Calculated properties

* In3Te4 (space group Fd-3m), neutral In vacancy (4-fold site), 28-atom cell, In-rich: PET-OMat-S (machine-learned potential) formation energy 0.22 eV